First-principles data

V₂Al₅ in No. 127 / r2SCAN meta-GGA / mean net atomic charge of V from Bader analysis: 0.32 e / mean net atomic charge of Al from Bader analysis: -0.13 e
Ba4ZrSe6 in R-3c / r2SCAN+rVV10 / mean net atomic charge of Ba from Bader analysis: 1.45 e / mean net atomic charge of Zr from Bader analysis: 2.05 e / mean net atomic charge of Se from Bader analysis: -1.31 e
TiPdAl₅ in No. 123 / r2SCAN meta-GGA / mean net atomic charge of Ti from Bader analysis: 0.93 e / mean net atomic charge of Pd from Bader analysis: -3.58 e / mean net atomic charge of Al from Bader analysis: 0.53 e
NiCr₂O₆ in No. 2 / r2SCAN+U / mean net atomic charge of Ni from Bader analysis: 1.41 e / mean net atomic charge of Cr from Bader analysis: 2.14 e / mean net atomic charge of O from Bader analysis: -0.95 e
Ba₃Hf₂VO₉ in No. 12 / r2SCAN+U / mean net atomic charge of Ba from Bader analysis: 1.57 e / mean net atomic charge of Hf from Bader analysis: 2.66 e / mean net atomic charge of V from Bader analysis: 2.23 e / mean net atomic charge of O from Bader analysis: -1.36 e
Sc₂WRu₅Si₂ in No. 127 / r2SCAN meta-GGA / mean net atomic charge of Sc from Bader analysis: 1.65 e / mean net atomic charge of W from Bader analysis: 0.78 e / mean net atomic charge of Ru from Bader analysis: -1.05 e / mean net atomic charge of Si from Bader analysis: 0.58 e
irarsite (IrAsS) in No. 198 / r2SCAN meta-GGA / mean net atomic charge of Ir from Bader analysis: 0.12 e / mean net atomic charge of As from Bader analysis: 0.39 e / mean net atomic charge of S from Bader analysis: -0.50 e
Np₆PuO₁₂ in No. 2 / r2SCAN+U / mean net atomic charge of Np from Bader analysis: 2.33 e / mean net atomic charge of Pu from Bader analysis: 2.10 e / mean net atomic charge of O from Bader analysis: -1.34 e